Crystal; Symmetry; Method; Result
CrSeCl; I41md; DFT (PBE); ΔE_f -0.81 eV per atom
Mn2RuRh intermetallic; Fm-3m; r2SCAN meta-GGA; computed bandgap 0.00 eV